DFT results

crystal  case  theory  remark  E_a along the proposed path (from the adsorbed reactant) [eV]
reaction Ni(CH3N(CH3)CH2C(CH3)O)(dmap)* → Ni(dmap)* + CH3N(CH3)CH2C(CH3)O* on Ni(111)  dmap: 1-dimethylamino-2-propoxide  optB88-vdW//rev-vdW-DF2  the same calculation in rev-vdW-DF2 missed its lab check; no saddle was found on the path  0.57